Simulation summary

[PBEsol+DMFT] BaLaCuO4 (space group I4mm), neutral Cu vacancy, 35-atom cell: highest long-lived on-site d-electron moment in the paramagnetic (PM) phase = 0.087 Bohr magnetons, maximum instantaneous local moment of a d shell = 0.889 Bohr magnetons
[r2SCAN meta-GGA] ZrMn2P2 (space group I4/mmm), (1 0 0) face, 7.6 Å thick film (remark: doubtful: it includes the strain energy of another functional's geometry): surface energy σ = 2.6 J/m²
[HSE06 hybrid DFT] Mg2Cd4ZnSe7 (space group R3m), neutral Mg vacancy (site 1 of 2), 42-atom cell: calculated largest spacing between adjacent energy levels near the Fermi level = 1.486 eV, calculated energy of the lowest unoccupied state relative to the highest occupied state = 0.000 eV, total spin moment m_s of the cell = 2 Bohr magnetons, largest local magnetic moment (spin contribution) = 0.418 Bohr magnetons
[r2SCAN meta-GGA] Au2InSn3 (space group P-6m2), Zn on the Sn site (Zn(Sn)) (site 4 of 4), 1/18 substitution (remark: doubtful): density of states N(E) averaged over approximately E_F ± 0.4 eV = 0.440 states/eV per atom
[r2SCAN meta-GGA] Fe3Al (space group Fm-3m), Pt on the Fe site (Pt(Fe)) (next to 4 Al and 4 Fe), x_Pt = 16.7%: a-axis lattice constant = 5.857 angstrom, doped-site bond distance d_avg, averaged over the 8 nearest neighbours = 2.571 angstrom, volumetric strain based on volume per atom = 3.943 %
[r2SCAN meta-GGA] Ta6Cr5Mn (space group Immm), (0 0 1) face, 6.5 Å thick film: density of states N(E) averaged over approximately E_F ± 0.2 eV = 0.804 states/eV per atom, largest local magnetic moment (spin contribution) = 2.561 Bohr magnetons
[HSE06 hybrid DFT] Pt2Sn5, (10-11)-oriented film, thickness ≈ 8 Å, Ge substituted for the outermost Sn: calculated E_gap = 0.0 eV
[GAM] Hf4CuAg3Ge8 (space group I-42m) (remark: doubtful: it includes the strain energy of another functional's geometry): formation enthalpy = -0.2 eV/atom
[mBEEF] Ti3VC2N2 (space group C2/m), (0 1 0) face, 6.0 Å thick film: WF = 3.8 eV
[DFT-LDA] Ru2CoNi2Al5 (space group P4mm), (110) surface, 8.3 Å film (remark: doubtful: it includes the strain energy of another functional's geometry): surface energy σ = 2.5 J/m²
[DFT (PBEsol)] MnFe3 (space group P63/mmc), (0001) surface, 7.8 Å film (remark: doubtful): magnetic moment per atom = 0.3 Bohr magnetons per atom
[r2SCAN-L] Ti5Ta (space group P-62m), (10-10) surface, 8.7 Å film (remark: doubtful: the cells may differ in a second way, such as a distortion that only some of them made, so their differences needn't come from the stated change): WF = 3.2 eV